DFT results

* Ca2YMoO6 (P21/c, no. 14): r²SCAN+U (remark: the magnetic order is undecided) highest magnetic moment on any atom 0.54 μB, saturation magnetic polarisation Js 0.09 T, energy change from FM to the most stable non-FM ordering 0.0 meV per magnetic atom
* Mo2BrF5 (I41md, no. 109): r²SCAN+U highest magnetic moment on any atom 1.73 μB, saturation magnetic polarisation Js 0.00 T, energy change from FM to the most stable non-FM ordering -23 meV per magnetic atom